DFT results

1. ScZr2Al (space group P4/mmm), Hf substituting for Zr, 25% Hf: WC density of states within about 0.4 eV of the Fermi level 0.973 states/eV per atom
2. Zr4CS (space group P2/m, No. 10): DFT (r2SCAN) volume 18.8 Å³ per atom
3. (010)-oriented NaO3 surface (space group Imm2, No. 44), 10.8 Å film: DFT (PBEsol) surface energy 0.50 J/m²
4. LaCO (space group C2/m, No. 12), Gd dopant on a La site, 1 in 8: B3LYP calculated widest gap near the Fermi level 5.006 eV, calculated gap between filled and empty levels 5.006 eV, net spin moment of the cell 7 μB, largest spin moment on one atom 6.934 μB
5. (001)-oriented RhAsTe surface (space group P213, No. 198), 15.4 Å film: HSEsol electron affinity 4.70 eV
6. (110)-oriented AuCu8 surface (space group I4/mmm, No. 139), 10.9 Å film: DFT (PBEsol) work function 4.60 eV
7. (100)-oriented MnNiCu2 surface (space group I4/mmm, No. 139), 5.3 Å film: DFT (PBEsol) density of states within about 0.2 eV of the Fermi level 0.758 states/eV per atom, spin polarisation near the Fermi level -25.49 %, largest spin moment on one atom 3.906 μB
8. Na3Ag2AuC6 (space group C2/m, No. 12): HSEsol hole mass (harmonic mean over directions) 0.822 m_e, shear modulus (Hill average) 21.94 GPa, Young's modulus (Hill average) 56.46 GPa, highest zone-centre vibration of the computed cell 2072 cm⁻¹, energy of mixing from NaAgC2 and NaAuC2 in the P4/mmm structure -1.953 meV/atom, Poisson's ratio (Hill average) 0.287
9. BaPtPdAl2 (space group Cmme, No. 67): v2-sregTM density of states within about 0.2 eV of the Fermi level 0.628 states/eV per atom
10. FrLiAg2S2 (space group C2/m, No. 12): DFT (r2SCAN) onset of strong absorption (10 per μm) 3.027 eV, reflectance at 589 nm 14.30 %, refractive index at 589 nm 2.216, extinction coefficient at 589 nm 0.000, refractive index at 193 nm 1.299, extinction coefficient at 193 nm 0.784
11. MgY4Ag5 (space group P4/mmm): WC density of states within about 0.4 eV of the Fermi level 0.756 states/eV per atom
12. Ca3ZnAl3Sn2 (space group P31m): DFT (r2SCAN) density of states within about 0.4 eV of the Fermi level 0.303 states/eV per atom
13. Hf2Pd2Cu2InGa (space group P-4m2, No. 115), neutral Hf-on-Cu antisite, 32-atom cell, from the pure elements: DFT (r2SCAN) formation energy 1.14 eV
14. ZrSnO4 (space group I41md): DFT (PBEsol) formation energy -2.60 eV per atom
15. HfTi3C2As2 (space group P3m1, No. 156), Sc dopant on a Ti site (site 1 of 3), 1 in 12: hybrid DFT (HSE06) density of states within about 0.4 eV of the Fermi level 0.432 states/eV per atom
16. Ca2Mg3Zn (space group P63/mmc, No. 194), neutral N interstitial, 36-atom cell, from the pure elements: hybrid DFT (HSE06) (remark: doubtful: it includes the strain energy of another functional's geometry) formation energy -0.72 eV